DFT results

GGA-PBEsol predicts that a neutral Pd vacancy (site 3 of 4) in MnPd9Ga2 in P4/mmm (48-atom cell) (remark: not the ground state) has a DOS within ~0.4 eV of EF of 0.763 states/eV per atom, a spin polarization P close to the Fermi level of 6.25 % and a highest spin moment of any atom of 3.793 μB.

PET-OMat-S (machine-learned potential) gives CoRu₃Ni₂Ga₆ in I4mm a heat of formation of -0.31 eV atom⁻¹.

r²SCAN gives a substitutional Ge impurity at the C site (5-fold site) in rhombohedral Al₄C₃ (1 out of 27) a ΔE_sub of 4.57 eV.

r²SCAN+rVV10 predicts that neutral H in an interstitial position in cubic perovskite CsVF₃ (30-atom simulation cell) has a total spin magnetic moment of the cell of 1 μB and a highest spin moment of any atom of 2.443 μB.

r²SCAN+SOC gives the (100) ordered Sr₀.₅Ca₀.₅Si₂ surface in I4̄m2 (6.5 Å thin film) a WF of 3.54 eV.

SCAN+rVV10 predicts that neutral Li in an interstitial position in NaAcTe₂ in R3̄m (28-atom simulation cell) (remark: doubtful) has a total spin magnetic moment of the cell of 0.245 μB and a highest spin moment of any atom of 0.023 μB.

GGA-PBEsol predicts that Hf substituting for V (next to 4 Ti and 4 V) in TiV2Ir in F-43m (1 in 16) has a ΔE_sub of 0.84 eV.

r²SCAN gives the (010) BaCaZn surface in C2/m (6.7 Å thin film) a DOS within ~0.2 eV of EF of 1.110 states/eV per atom.

LDA predicts that the (100) surface of Zr4N3 in I4/mmm (6.8 Å film) has a WF of 2.57 eV.

r²SCAN predicts that a substitutional Br impurity at the N site in cubic Zr₃N₄ (1 out of 16) has a length of lattice vector a of 7.034 angstrom, an average distance from the dopant site to its 9 nearest neighbors of 2.787 angstrom and a relative change in volume per atom of 11.84 %.

r²SCAN predicts that the (101̄0) Bi surface in P6₃/mmc (9.3 Å thin film) (remark: doubtful) has a DOS within ~0.2 eV of EF of 0.225 states/eV per atom.

LDA predicts that Sr₄Sn₂Bi₅ in P2/m (remark: doubtful: it includes the strain energy of another functional's geometry) has a heat of formation of -0.63 eV atom⁻¹.

GGA-PBEsol predicts that the (110) TiPd surface in P4/mmm (9.9 Å thin film) has a DOS within ~0.2 eV of EF of 1.507 states/eV per atom.

SevenNet-0 (machine-learned potential) gives CuIn in I4/m (remark: doubtful: it relaxed to a cell whose proportions differ from the given one's by over 8%) a V/N of 19.2 A^3/atom.

r²SCAN predicts that neutral F in an interstitial position in Ge₇S₂Se₃Te₂ in Cm (42-atom simulation cell) (remark: doubtful: the cells may differ in a second way, such as a distortion that only some of them made, so their differences needn't come from the stated change) has a computed width of the largest electronic gap close to EF of 0.382 eV.

GGA-PBEsol gives MgCdAgCu in F222 a DOS within ~0.4 eV of EF of 0.276 states/eV per atom.

GGA-PBEsol gives ZrMnPt2 in I-4m2 a C12 of 191.9 GPa, a C13 of 150.3 GPa, a C33 of 253.8 GPa, a C44 of 98.54 GPa, a highest spin moment of any atom of 3.480 μB and a Hill-averaged Poisson ratio of 0.326.

GGA-PBEsol gives Na₅H₄F in C2/m a hole effective mass (harmonic mean over directions) of 1.607 m₀, a GH of 21.87 GPa, a Young's modulus (Voigt–Reuss–Hill average) of 51.91 GPa, a Hill-averaged Poisson ratio of 0.187 and an aggregate compressional wave velocity VP of 5.767 km/s.

MS0 predicts that the (111) Ca₂Rh surface in Fm3̄m (15.7 Å thin film) (remark: doubtful: it includes the strain energy of another functional's geometry) has a surface formation energy of 0.54 J/m2.

GGA-PBEsol predicts that a (100) slab of BaRuZnP (film thickness ~8 Å, plane indexed on the ordered lattice, Ni replacing the outermost Ru atoms) has a WF of 2.54 eV.

Experiment gives In2O3 (Ia-3) an electron affinity of 4.5 eV. GGA-PBEsol predicts that the (0001) corundum-type In₂O₃ surface in R3̄c (4.9 Å thin film) has an EA of 4.45 eV.

HISS predicts that the (110) surface of Ra2PbTeO6 in Fm-3m (12.3 Å film) has a computed E_gap of 3.33 eV.

r²SCAN gives the (100) Nb₂TiMoC₄ surface in I4̄m2 (8.8 Å thin film) a WF of 3.71 eV.

r²SCAN predicts that a neutral O vacancy defect (next to 1 Sn and 2 Zn) in Sn₂ZnO₃ in Pmn2₁ (24-atom supercell, elemental reference states) (remark: doubtful: it includes the strain energy of another functional's geometry) has a formation energy of 3.94 eV.